DFT results

* CrB-type VB (Cmcm), face: (1 1 1), rich: B: DFT-r2SCAN minimum surface energy among (111) terminations at the B-rich end of the chemical potential range 3.50 J/m2, (111) work function (most stable termination, B-rich limit) 4.65 eV